Computed values

Calculations on the reaction Ru(CO)3(tmm·H)* + H2 → RuH(CO)3(tmm·H)* + H* (with that H on an atom that held the fragment, and then RuC7H8O3 leaves to the gas) on amorphous TiO2 with 4.1 OH per nm², carrying the product of O-H* + Ru(tmm)(CO)3 → O-Ru(CO)3(tmm·H)* (1.46 nm² cell, gas at 10 Pa) with transition-state theory on r2SCAN+rVV10 (remark: not checked against measurements; one patch of a glass that a learned potential made) yield a Arrhenius activation energy of desorption of the gaseous product (250 °C) of 0.78 eV, a log10 of the prefactor of desorption of the gaseous product in s⁻¹ (250 °C) of 18.5 and a log10 of the rate constant of desorption of the gaseous product in s⁻¹ (250 °C) of 11.0. With transition-state theory on rev-vdW-DF2//r2SCAN+rVV10, we obtain for the reaction O-H* + Ru(EtCp)2 → O-Ru(EtCp)* + EtCpH (Ru(EtCp)2 = bis(ethylcyclopentadienyl)ruthenium) at a full inhibitor layer of acetic acid (bound by AcOH + OH* → C2H3O2* + H2O; 3.9 per nm²), less one molecule per cell, on a-Ta$_2$O$_5$ with a surface OH coverage of 4.7 per nm² (in-plane cell area 1.27 nm², pressure of the gas 10 Pa) (remark: not checked against measurements; one patch of a glass that a learned potential made; other bonds change too; the slab has a lower form; with estimated vibrations) a Arrhenius activation energy of desorption of the gaseous product (250 °C) of 1.05 eV and a log10 of the rate constant of desorption of the gaseous product in s⁻¹ (250 °C) of 9.5. With transition-state theory on ωB97M-V//r2SCAN+rVV10, we obtain for the reaction O-H* + HfI4 → O-HfI3* + HI at a full inhibitor layer of (dimethylamino)trimethylsilane (bound by SiMe3(NMe2) + H* → SiC3H9* + C2H7N; 2.5 per nm²), less one molecule per cell, on a-HfO$_2$ with a surface OH coverage of 6.7 per nm² (in-plane cell area 1.19 nm², pressure of the gas 10 Pa) (remark: not checked against measurements; one patch of a glass that a learned potential made; the rate leaves out the wait in a deeper state, so may be far too fast; with estimated vibrations) a Arrhenius activation energy of desorption of the gaseous product (250 °C) of 0.40 eV and a log10 of the rate constant of desorption of the gaseous product in s⁻¹ (250 °C) of 11.6. Calculations on the reaction NH2* + MeSH → SMe* + NH3 (MeSH = methanethiol) on a-Si$_3$N$_4$ with 4.3 NH$_2$/nm² and 4.3 NH/nm² (in-plane cell area 1.16 nm², pressure of the gas 10 Pa) with transition-state theory on optB88-vdW//r2SCAN+rVV10 (remark: not checked against measurements; its edge-sharing tetrahedra may be unusually reactive; one patch of a glass that a learned potential made; the slab has a lower form) yield a Arrhenius activation energy of desorption of the gaseous product (250 °C) of 0.47 eV and a log10 of the rate constant of desorption of the gaseous product in s⁻¹ (250 °C) of 10.1. With transition-state theory on rev-vdW-DF2//r2SCAN+rVV10, we obtain for the reaction [C4H9O3P]H* + Hf(NMe2)4 → [C4H9O3P]Hf(NMe2)3* + HNMe2 (Hf(NMe2)4 = tetrakis(dimethylamido)hafnium) at a full inhibitor layer of butylphosphonic acid (bound by BuPO3H2 + OH* → PC4H10O3* + H2O; 3.4 per nm²), less one molecule per cell, on a-SiO$_2$ with a surface OH coverage of 4.1 per nm² (in-plane cell area 1.45 nm², pressure of the gas 10 Pa) (remark: not checked against measurements; a chelated product may be lower; an upper limit; one patch of a glass that a learned potential made; the slab has a lower form; with estimated vibrations) a Arrhenius activation energy of desorption of the gaseous product (250 °C) of 0.74 eV and a log10 of the rate constant of desorption of the gaseous product in s⁻¹ (250 °C) of 9.7. With transition-state theory on optB88-vdW//r2SCAN+rVV10, we obtain for the reaction Ru(C6H6)(chd) → Ru(C6H6)* + chd (Ru(C6H6)(chd) = (benzene)(1,3-cyclohexadiene)ruthenium) on AlN(0001) with a mixed 3:1 NH$_2$:NH$_3$ termination, one group on every top Al atom (in-plane cell area 1.00 nm², pressure of the gas 10 Pa) (remark: not checked against measurements; the polar slab has an unscreened field) a Arrhenius activation energy of desorption of the gaseous product (250 °C) of 0.69 eV and a log10 of the rate constant of desorption of the gaseous product in s⁻¹ (250 °C) of 9.7. Calculations on the reaction O-H* + Hf(OiPr)4 → O-Hf(OiPr)3* + iPrOH (Hf(OiPr)4 = tetraisopropoxohafnium) on amorphous MoO3 with 4.1 OH per nm² (a model of molybdenum's native oxide) (1.46 nm² cell, gas at 10 Pa) with transition-state theory on r2SCAN+rVV10 (remark: not checked against measurements; an upper limit; one patch of a glass that a learned potential made; with estimated vibrations) yield a Arrhenius activation energy of desorption of the gaseous product (250 °C) of 0.84 eV, a log10 of the prefactor of desorption of the gaseous product in s⁻¹ (250 °C) of 15.9 and a log10 of the rate constant of desorption of the gaseous product in s⁻¹ (250 °C) of 7.7. With transition-state theory on optB88-vdW//r2SCAN+rVV10, we obtain for the reaction Ru(EtCp)2 → C14H17Ru* + H* (by C-H scission, and then H2O leaves to the gas; Ru(EtCp)2 = bis(ethylcyclopentadienyl)ruthenium) at a full inhibitor layer of (dimethylamino)trimethylsilane (bound by SiMe3(NMe2) + H* → SiC3H9* + C2H7N; 2.8 per nm²) on Cu$_2$O(100) with 5.6 bridging OH/nm² (model of native copper oxide) (in-plane cell area 1.43 nm², pressure of the gas 10 Pa) (remark: not checked against measurements; a surface atom is drawn up, over an unknown barrier; with estimated vibrations) a Arrhenius activation energy of desorption of the gaseous product (250 °C) of 1.22 eV and a log10 of the rate constant of desorption of the gaseous product in s⁻¹ (250 °C) of 4.7. Calculations on the reaction O-H* + MoOF4 → O-MoOF3* + HF at a full inhibitor layer of acetylacetone (enol) (bound by Hacac + OH* → C5H7O2* + H2O; 3.6 per nm²), less one molecule per cell, on a-Al$_2$O$_3$ with a surface OH coverage of 7.2 per nm² (in-plane cell area 1.11 nm², pressure of the gas 10 Pa) with transition-state theory on rev-vdW-DF2//r2SCAN+rVV10 (remark: not checked against measurements; one patch of a glass that a learned potential made; the slab has a lower form; with estimated vibrations) yield a Arrhenius activation energy of desorption of the gaseous product (400 °C) of 0.27 eV and a log10 of the rate constant of desorption of the gaseous product in s⁻¹ (400 °C) of 12.2. Calculations on the reaction Si-H* + RuCpEt(CO)2 → Si-RuEt(CO)2* + CpH (RuCpEt(CO)2 = dicarbonyl(cyclopentadienyl)(ethyl)ruthenium) on H-terminated Si(100)-(2×1), one H per surface dimer atom (in-plane cell area 1.18 nm², pressure of the gas 10 Pa) with transition-state theory on r2SCAN+rVV10 (remark: not checked against measurements) yield a Arrhenius activation energy of desorption of the gaseous product (250 °C) of 0.57 eV, a log10 of the prefactor of desorption of the gaseous product in s⁻¹ (250 °C) of 17.7 and a log10 of the rate constant of desorption of the gaseous product in s⁻¹ (250 °C) of 12.2.